Simulation summary

Sr₂HfPtO₆ [Fm3̄m] (at 10 GPa) was studied in vdW-DF-C09, where its calculated E_g equals 2.14 eV. Within DFT (LDA), TaPd [P4/nmm] is found to have an elastic tensor component C13 of 194.0 GPa, an elastic tensor component C33 of 340.1 GPa, an elastic tensor component C44 of 126.7 GPa and a Poisson's ratio (Voigt–Reuss–Hill average) of 0.372.